Calculated properties

## Sn4SeSO6 [R3m]
HSE06@PBE results
calculated band gap: 2.73 eV

## gallium telluride (GaTe), neutral vacancy on the Ga sublattice (V_Ga) in a sheet, 36-atom cell
DFT (PBEsol) results
work function Φ: 5.22 eV

## monoclinic FeCo2Ni3 [C2/m]
DFT (PBEsol) results
net spin moment: 1.28 μ_B/atom

## orthorhombic HfWO4(100) [Pmn21], 6.1 Å film
DFT (r2SCAN) results
conduction band minimum below the vacuum level: 3.31 eV

## trigonal ScCu2InO4 [P-3m1]
MACE-MPA-0 (machine-learned potential) results
elastic modulus C44: 15.24 GPa

## monoclinic ordered Ga0.75Al0.25N(010) [Cm], 4.8 Å film
DFT (r2SCAN) results
calculated band gap: 1.78 eV
measured: Ga0.75Al0.25N (alloy): optical gap 4.2 eV (film, nanostructure, 10 K, approximate absorption edge, waveguide layer in GaN quantum dot heterostructure, photoluminescence excitation)

## AlIn7Ga4Te2Se10, freestanding sheet
hybrid DFT (HSE06) results
remark: doubtful
conduction band minimum below the vacuum level: 3.88 eV

## orthorhombic TiWAl(001) [Fmm2], 20.9 Å film
DFT (PBEsol) results
surface energy per unit area: 2.33 J m⁻²